First-principles data

K2HfCl2Br4 (C2/m, no. 12) by r2SCAN (remark: without LO-TO splitting) → highest phonon wavenumber at q = 0 (without LO–TO splitting) 295 cm-1
ordered Zn0.5Hg0.5S (Pmn2_1, no. 31), +0.75% biaxial strain in the (001) plane by r2SCAN (remark: without LO-TO splitting) → highest phonon wavenumber at q = 0 (without LO–TO splitting) 321 cm-1
In3Al5P6Sb2 (R3m, no. 160) by PET-MAD-S 1.6 (machine-learned potential) (remark: without LO-TO splitting) → highest phonon wavenumber at q = 0 (without LO–TO splitting) 459 cm-1
C40 VSi2 (P6222), +1% biaxial strain in the (11-20) plane by HSE06 (remark: without LO-TO splitting) → highest phonon wavenumber at q = 0 (without LO–TO splitting) 434 cm-1
wurtzite MgSe (P63mc), -4.5% biaxial strain in the (10-10) plane by PET-OMat-S (machine-learned potential) (remark: without LO-TO splitting) → highest phonon wavenumber at q = 0 (without LO–TO splitting) 294 cm-1
HfNbCu (P4/nmm) by HSE12 (remark: without LO-TO splitting) → highest phonon wavenumber at q = 0 (without LO–TO splitting) 243 cm-1
Cd2OTe (I-42d, no. 122), -1.5% biaxial strain in the (001) plane by PBEsol (remark: without LO-TO splitting) → highest phonon wavenumber at q = 0 (without LO–TO splitting) 413 cm-1
GaB2P2Sb (P3m1, no. 156), at 5 GPa by PBEsol (remark: without LO-TO splitting) → highest phonon wavenumber at q = 0 (without LO–TO splitting) 748 cm-1